Simulation summary

r2SCAN gives Hg4Sn3PbS4 (space group P3m1) (remark: doubtful: it relaxed to a cell whose proportions differ from the given one's by over 8%) a hole effective mass (harmonic mean over directions) of 0.641 m0 and a ΔH_mix relative to HgSnS (P3m1) and HgPbS (P3m1) of -5.853 meV atom⁻¹.
HSE06+D3(BJ) gives NbTi2Se6 (space group R-3) a calculated band gap Eg of 0.00 eV.
PBEsol+SOC gives intermetallic TaFeIr2 (space group I-4m2) (remark: not the ground state) a total magnetic moment per atom of 0.53 μB per atom.
r2SCAN predicts that the magnesium cadmium zinc telluride MgCdZnTe3 (space group R3m) has a frequency of the lowest Γ-point optical mode (negative values denote imaginary frequencies) of 29.70 cm^-1.
r2SCAN predicts that ScAl2N3 (space group P-6m2) has a cell volume per atom of 11.1 Å³/atom.
r2SCAN predicts that Be2CdHgS4 (space group I-4) has a calculated band gap Eg of 2.24 eV.
PET-OMAD-S (machine-learned potential) predicts that intermetallic Ba2Ag2Al (space group Immm) has a cell volume per atom of 29.2 Å³/atom.
HSE06+D3(BJ) predicts that the hafnium zirconium titanium telluride HfZrTiTe6 (space group P3m1) has a calculated band gap Eg of 0.00 eV.